DFT results

When diffusion of the pair of substitutional Al and a vacancy on Ta sites along the (10-11) twin boundary in WC-type TaN is calculated with RPBE (remark: not checked against measurements; not relaxed in its magnetic state), the defect segregation energy with respect to bulk TaN (negative = bound) is -1.69 eV.